Calculated properties

According to PBE against the same mixture, Th5Y2O13 in P1 (compare: mixture) has an energy in PBE above the mixture of its competing phases of 54 meV per atom.